Formula	Space group	Method	Result
RhHfGe2	#55	r2SCAN	Hf 5d partial density of states at the Fermi level per eV per Hf atom 0.79; Rh 4d partial density of states at the Fermi level per eV per Rh atom 0.67; Ge 4s partial density of states at the Fermi level per eV per Ge atom 0.049; Ge 4p partial density of states at the Fermi level per eV per Ge atom 0.23
Ti4Pt3Cu4	Immm	r2SCAN	Ti 3d partial density of states at the Fermi level per eV per Ti atom 1.04; Pt 5d partial density of states at the Fermi level per eV per Pt atom 0.21; Cu 3d partial density of states at the Fermi level per eV per Cu atom 0.086
EuFr2F4	#139	r2SCAN	Eu 5d partial density of states at the Fermi level per eV per Eu atom 0.003; Eu 4f partial density of states at the Fermi level per eV per Eu atom 2.66; F 2p partial density of states at the Fermi level per eV per F atom 0.009
ordered SrIn0.25Ga0.75	#25	r2SCAN	Sr 4d partial density of states at the Fermi level per eV per Sr atom 0.54; In 5s partial density of states at the Fermi level per eV per In atom 0.018; In 5p partial density of states at the Fermi level per eV per In atom 0.80; Ga 4s partial density of states at the Fermi level per eV per Ga atom 0.015; Ga 4p partial density of states at the Fermi level per eV per Ga atom 0.81
AgPt9Rh2	#123	r2SCAN	Rh 4d partial density of states at the Fermi level per eV per Rh atom 1.80; Pt 5d partial density of states at the Fermi level per eV per Pt atom 1.30; Ag 4d partial density of states at the Fermi level per eV per Ag atom 0.15
GaPd9Ta2	#123	r2SCAN	Ta 5d partial density of states at the Fermi level per eV per Ta atom 1.73; Pd 4d partial density of states at the Fermi level per eV per Pd atom 0.25; Ga 4s partial density of states at the Fermi level per eV per Ga atom 0.018; Ga 4p partial density of states at the Fermi level per eV per Ga atom 0.79
Al2GaRh3	#123	r2SCAN	Rh 4d partial density of states at the Fermi level per eV per Rh atom 0.31; Ga 4s partial density of states at the Fermi level per eV per Ga atom 0.012; Ga 4p partial density of states at the Fermi level per eV per Ga atom 0.15; Al 3p partial density of states at the Fermi level per eV per Al atom 0.13
Y4Fe4Al	C2/m	r2SCAN	Y 4d partial density of states at the Fermi level per eV per Y atom 0.39; Fe 3d partial density of states at the Fermi level per eV per Fe atom 0.53; Al 3p partial density of states at the Fermi level per eV per Al atom 0.30